{"formula": "HfNbC2", "sg": "P4/mmm, no. 123", "xc": "PET-OMat-S (machine-learned potential)", "elastic stiffness c44 [GPa]": 154.3, "Poisson's ratio (Hill)": 0.219, "polycrystalline longitudinal sound velocity [km/s]": 6.939, "transverse acoustic velocity vT in polycrystalline form [km/s]": 4.161, "elastic-constant Debye temperature TD [K]": 599.9}
{"formula": "GaAl2As2Sb", "sg": "I-4m2, no. 119", "xc": "PET-OMat-S (machine-learned potential)", "elastic stiffness c44 [GPa]": 42.52, "Poisson's ratio (Hill)": 0.254, "HV (empirical estimate) [GPa]": 5.065, "polycrystalline longitudinal sound velocity [km/s]": 4.896, "transverse acoustic velocity vT in polycrystalline form [km/s]": 2.812, "elastic-constant Debye temperature TD [K]": 314.7}
{"formula": "Al4PAsSb2", "sg": "I-42m", "xc": "PET-OMat-S+D3(BJ) (machine-learned potential)", "elastic stiffness c44 [GPa]": 44.31, "Poisson's ratio (Hill)": 0.278, "HV (empirical estimate) [GPa]": 5.196, "polycrystalline longitudinal sound velocity [km/s]": 5.441, "transverse acoustic velocity vT in polycrystalline form [km/s]": 3.015, "elastic-constant Debye temperature TD [K]": 341.6}
{"formula": "TaHfC2", "sg": "P4/mmm, no. 123", "case": "using the TaNbC2 cell parameters", "xc": "PET-OMAD-S (machine-learned potential)", "elastic stiffness c44 [GPa]": 136.5, "Poisson's ratio (Hill)": 0.261, "polycrystalline longitudinal sound velocity [km/s]": 6.350, "transverse acoustic velocity vT in polycrystalline form [km/s]": 3.611, "elastic-constant Debye temperature TD [K]": 537.7}
{"formula": "rock-salt CaO", "sg": "Fm-3m", "case": "at 12 GPa", "xc": "DFT-LDA", "elastic stiffness c44 [GPa]": 80.80, "Poisson's ratio (Hill)": 0.260, "polycrystalline longitudinal sound velocity [km/s]": 9.099, "transverse acoustic velocity vT in polycrystalline form [km/s]": 5.184, "elastic-constant Debye temperature TD [K]": 747.8, "experimental value": "CaO (Fm-3m) at ambient pressure: C44 = 83 GPa, Poisson's ratio = 0.21 (300 K, isotropic average from elastic moduli), longitudinal speed of sound = 8.12 km/s (298 K); CaO (lime, Fm-3m) at ambient pressure: Debye temperature = 654 K (polycrystal, 298 K, from elastic constants, 98% dense); CaO (rock salt, Fm-3m) at ambient pressure: transverse speed of sound = 4.93 km/s (polycrystal)"}
{"formula": "InB3N4", "sg": "P-43m, no. 215", "xc": "GFN1-xTB (tight binding)", "elastic stiffness c44 [GPa]": 142.6, "Poisson's ratio (Hill)": 0.287, "HV (empirical estimate) [GPa]": 18.67, "polycrystalline longitudinal sound velocity [km/s]": 8.971, "transverse acoustic velocity vT in polycrystalline form [km/s]": 4.902, "elastic-constant Debye temperature TD [K]": 807.1}
{"formula": "rhombohedral antimony", "sg": "R-3m, no. 166", "xc": "PET-OMAD-S (machine-learned potential)", "elastic stiffness c44 [GPa]": 31.51, "max. Γ phonon freq. (computed cell) [cm-1]": 135.5, "Poisson's ratio (Hill)": 0.232, "polycrystalline longitudinal sound velocity [km/s]": 3.254, "transverse acoustic velocity vT in polycrystalline form [km/s]": 1.921, "elastic-constant Debye temperature TD [K]": 204.5, "experimental value": "C44 = 39.6 GPa (trigonal, single crystal, 298 K), Poisson's ratio = 0.33 (rhombohedral, polycrystal, derived from measured elastic moduli), longitudinal speed of sound = 3.4 km/s, transverse speed of sound = 1800 m/s (295 K), Debye temperature = 200 K (0 to 300 K, approximate value)"}
{"formula": "CaF2-type PtGa2", "xc": "GGA-PBE", "elastic stiffness c44 [GPa]": 27.62, "Poisson's ratio (Hill)": 0.406, "polycrystalline longitudinal sound velocity [km/s]": 3.681, "transverse acoustic velocity vT in polycrystalline form [km/s]": 1.465, "elastic-constant Debye temperature TD [K]": 188.2}
{"formula": "CsCl-type LaCd", "case": "under 3 GPa", "xc": "GGA-PBEsol", "elastic stiffness c44 [GPa]": 41.98, "Poisson's ratio (Hill)": 0.365}
{"formula": "fcc calcium", "sg": "Fm-3m, no. 225", "xc": "GGA-PBE", "elastic stiffness c44 [GPa]": 14.17, "Poisson's ratio (Hill)": 0.298, "polycrystalline longitudinal sound velocity [km/s]": 4.240, "transverse acoustic velocity vT in polycrystalline form [km/s]": 2.273, "elastic-constant Debye temperature TD [K]": 217.2, "experimental value": "C44 = 14 GPa (single crystal), Poisson's ratio = 0.31 (348 K), longitudinal speed of sound = 4180 m/s (α (Cu type, fcc)), transverse speed of sound = 2210 m/s, or 2.21 km/s (fcc (A1), 348 K), Debye temperature = 230 K (fcc, low-temperature value)"}
{"formula": "CuAl3", "sg": "Pm-3m, no. 221", "xc": "GGA-PBEsol", "elastic stiffness c44 [GPa]": 30.33, "Poisson's ratio (Hill)": 0.326, "polycrystalline longitudinal sound velocity [km/s]": 6.133, "transverse acoustic velocity vT in polycrystalline form [km/s]": 3.117, "elastic-constant Debye temperature TD [K]": 423.9}
{"formula": "ScAg2Al", "sg": "Fm-3m, no. 225", "xc": "GGA-PBEsol", "elastic stiffness c44 [GPa]": 59.39, "Poisson's ratio (Hill)": 0.363}
{"formula": "delafossite CuInO2", "sg": "R-3m", "xc": "GGA-PBEsol", "elastic stiffness c44 [GPa]": 17.58, "max. Γ phonon freq. (computed cell) [cm-1]": 655.8, "Poisson's ratio (Hill)": 0.375, "polycrystalline longitudinal sound velocity [km/s]": 5.360, "transverse acoustic velocity vT in polycrystalline form [km/s]": 2.397, "elastic-constant Debye temperature TD [K]": 336.6}
{"formula": "γ-silver iodide", "xc": "GGA-PBEsol", "elastic stiffness c44 [GPa]": 9.82, "Poisson's ratio (Hill)": 0.412, "polycrystalline longitudinal sound velocity [km/s]": 2.724, "transverse acoustic velocity vT in polycrystalline form [km/s]": 1.056, "elastic-constant Debye temperature TD [K]": 110.5, "experimental value": "longitudinal speed of sound = 2.28 km/s (B3, polycrystal), transverse speed of sound = 0.86 km/s (B3, polycrystal), Debye temperature = 134 K (zincblende); AgI (β, P63mc): Poisson's ratio = 0.4"}
{"formula": "Ta2MoN3", "sg": "P-6m2, no. 187", "xc": "PET-MAD-S 1.6 (machine-learned potential)", "elastic stiffness c44 [GPa]": 129.2, "Poisson's ratio (Hill)": 0.244, "polycrystalline longitudinal sound velocity [km/s]": 6.117, "transverse acoustic velocity vT in polycrystalline form [km/s]": 3.559, "elastic-constant Debye temperature TD [K]": 536.0}
{"formula": "NaCl-type cesium fluoride", "xc": "GGA-PBE", "elastic stiffness c44 [GPa]": 7.96, "Poisson's ratio (Hill)": 0.303, "polycrystalline longitudinal sound velocity [km/s]": 2.760, "transverse acoustic velocity vT in polycrystalline form [km/s]": 1.467, "elastic-constant Debye temperature TD [K]": 159.8, "experimental value": "C44 = 8 GPa (rocksalt, 298 K, room-temperature data), Poisson's ratio = 0.323 (NaCl structure, polycrystal, 298 K, Voigt-Reuss-Hill average of single-crystal constants, from single-crystal elastic constants), Debye temperature = 245 K"}